Cs4AuH3 [Pmmm] by r²SCAN+rVV10 => effective mass of electrons along the crystallographic a axis 0.26 m0, c-axis electron effective mass 0.60 m0, electron effective mass along b 0.62 m0
Mg2ZnGa [Amm2] by r2SCAN => average Bader volume per Mg atom 7.1 Å3, average Bader volume per Zn atom 28.5 Å3, average Bader volume per Ga atom 31.0 Å3
Y4BiAsTe2 [P2/m] by r²SCAN+rVV10 => real part of the dielectric function at 633 nm 6.4, Im(ε) at 633 nm 5.0
CsSeF6 [R-3m] by r2SCAN => hole effective mass in the ab plane 35 m0